Formula, Symmetry, System, Theory, Remark, Energy of substitution [eV]
LuAuSi, P-6m2, "Ga substituting for Si, 1 in 8", r²SCAN+SOC, doubtful: it includes the strain energy of another functional's geometry, -0.27
intermetallic ZrNiBi, "F-43m, no. 216", "iron incorporated on the nickel sublattice, 1-in-8 replacement", r²SCAN, -, 0.16
stannite-type Ag2ZnSnS4, -, "oxygen incorporated on the sulfur sublattice, 1-in-16 replacement", r²SCAN+D3(BJ)-ATM, -, -0.59
intermetallic TaCoCuAl, "P4mm, no. 99", "gold incorporated on the cobalt sublattice, 1-in-8 replacement", r²SCAN+rVV10, -, 0.85
ScFe2SnO6 (scandium iron tin oxide), "R3, no. 146", "antimony incorporated on the tin sublattice, 1-in-4 replacement", GGA-PBEsol, -, 1.03
Cu2SnCl6 (copper tin chloride), "R3, no. 146", "iodine incorporated on the chlorine sublattice (site 2 of 2), 1-in-24 replacement", HSE06+D3(BJ), -, 0.56
NiCu2Al, P4/mmm, "Hg substituting for Al, 1 in 8", HSE, -, 1.53
ordered AlAs0.6Sb0.4, "R3m, no. 160", "phosphorus incorporated on the arsenic sublattice (site 1 of 3), 1-in-21 replacement", SOGGA, doubtful: it includes the strain energy of another functional's geometry, -0.12
In5GaP4Sb2, "Cm, no. 8", "aluminum incorporated on the indium sublattice (site 2 of 5), 1-in-15 replacement", MS-PBEl, doubtful: it includes the strain energy of another functional's geometry, -0.61
Y5PtSe4 (yttrium platinum selenide), "Fmmm, no. 69", "phosphorus incorporated on the selenium sublattice (site 1 of 2), 1-in-12 replacement", GGA-PBEsol, -, 0.32
D03 Cu3Al, -, "manganese incorporated on the aluminum sublattice, 1-in-8 replacement", r²SCAN, doubtful, 0.79
In5NAs4, "I-4, no. 82", "mercury incorporated on the indium sublattice (next to 4 As), 1-in-20 replacement", vdW-DF2, -, 1.57
Y2TeSe, P63/mmc, "I substituting for Se, 1 in 8", OFR2, doubtful: it includes the strain energy of another functional's geometry, 2.63
Ga3Al4N7, C2/m, "Ge substituting for Al (site 2 of 2), 1 in 16", HSE, doubtful: it includes the strain energy of another functional's geometry, 5.54
Sc3Zn4Si2 (scandium zinc silicide), "P31m, no. 157", "gallium incorporated on the silicon sublattice, 1-in-6 replacement", MACE-MPA-0 (machine-learned potential), -, 0.28
B1 HfN, -, "cobalt incorporated on the hafnium sublattice, 1-in-16 replacement", r²SCAN, "doubtful: a missing or small moment may come from starting with too little spin, or none", 4.70